{"compound": "clean RuO2(110)", "system": "ordered monolayer of the carboxylic acid C9H18O2 (R-COOH → RCOO* + H*, R = octyl, H* on a surface anion), 3.4 molecules/nm², 2 per cell", "method": "rev-vdW-DF2", "remark": "this kind of calculation missed its lab check; r2SCAN+rVV10's magnetism here may be an artefact; such tilts were far too large; without spin, though the layer may be magnetic", "mean tilt of the tails from the surface normal [degrees]": 54.5}
{"compound": "clean TiN(100)", "system": "ordered monolayer of the carboxylic acid C7H5F9O2 (R-COOH → RCOO* + ½ H2, R = 1H,1H,2H,2H-perfluorohexyl), 3.2 molecules/nm², 2 per cell", "method": "rev-vdW-DF2", "remark": "this kind of calculation missed its lab check; such tilts were far too large", "mean tilt of the tails from the surface normal [degrees]": 51}
{"compound": "bare anatase TiO2(101)", "system": "ordered monolayer of the carboxylic acid C13H23F3O2 (R-COOH → RCOO* + H*, R = 12,12,12-trifluorododecyl, H* on a surface anion), 3.45 molecules per nm², 2 per cell", "method": "rev-vdW-DF2", "remark": "this kind of calculation missed its lab check; such tilts were far too large", "mean tilt of the tails from the surface normal [degrees]": 49}
{"compound": "bare W(110)", "system": "ordered monolayer of the carboxylic acid C7HF5O2 (R-COOH → RCOO* + ½ H2, R = pentafluorophenyl), 3.54 molecules per nm², 2 per cell", "method": "rev-vdW-DF2", "remark": "this kind of calculation missed its lab check; such tilts were far too large; a carboxylate has bent over, and binds through its carbon too", "mean tilt of the tails from the surface normal [degrees]": 17}
{"compound": "unmodified tantalum (110)", "system": "ordered monolayer of the thiol C7H8S (R-SH → RS* + ½ H2, R = benzyl), 5.21 molecules/nm², 2 per cell", "method": "rev-vdW-DF2", "remark": "this kind of calculation missed its lab check; such tilts were far too large", "mean tilt of the tails from the surface normal [degrees]": 29.5}